CHGNet 0.3.0 (machine-learned potential) predicts that TiTaO₄ (Cmmm) (-3% [010] uniaxial strain, lateral dimensions fixed) has an energy relative to the unstrained cell of 9.271 meV/atom and a uniaxial stress, positive in tension of -8.832 GPa.
PET-OMat-S (machine-learned potential) gives BaZrGa₂Pb₂ (Amm2) (remark: without LO-TO splitting) a highest zone-center phonon frequency of 175 cm-1.
Experimentally, W (Im-3m) has a C44 of 160.83 GPa (cubic, single crystal, 297 K), a Poisson's ratio of 0.28 (bulk), a longitudinal speed of sound of 5208 m/s (bcc, polycrystal), a transverse speed of sound of 2.89 km/s (ultrasonic) and a Debye temperature of 310 K (3-layer polytype, calorimetric, fitted where Cm = half of 3R). WC predicts that bcc tungsten has an elastic constant C44 of 149.8 GPa, a Poisson's ratio (Hill average) of 0.293, a longitudinal speed of sound in a polycrystal of 5.226 km/s, a transverse speed of sound in a polycrystal of 2.828 km/s and an elastic Debye temperature of 374.8 K.
B3LYP predicts that strontium aluminum niobate (P4/mmm) has a calculated smallest direct gap of 2.741 eV.
PBEsol gives Co₃Pd₂Si₁₀ (C2/m) a mean distance from the Pd site to its 8 nearest neighbours of 2.465 Å.
optB88-vdW gives ordered Zr₀.₅Ti₀.₅Si₂ (F222) a density of states within about 0.2 eV of the Fermi level of 0.354 states/eV per atom.
PBE predicts that spinel ZnCr₂Se₄ has a volume of 21.2 Å³/atom.
rigid-ion Morse (force field) predicts that Zn₂SnSiO₆ (R3) ((0001) biaxial strain, ε_∥ = +2.4%, ε_⊥ = 0) has an energy relative to the unstrained cell of 15.57 meV/atom and a mean in-plane stress, positive in tension of 9.519 GPa.
PET-OMat-S (machine-learned potential) predicts that In₅GaSb₆ (Pm) has a volume of 35.4 Å³/atom.
WC gives Na₂PdC₂ (P3̄m1) (ε_biax = +1.2% in the (0001) plane) a mean electron effective mass of 0.22 m_e.
revPBE gives vanadium dioxide (I4₁/amd) (remark: doubtful: it includes the strain energy of another functional's geometry) an energy relative to the C2/m structure of 58.05 meV/atom.
PBEsol gives Ba₂ScTaO₆ (Pmm2) a formation energy of -3.27 eV/atom.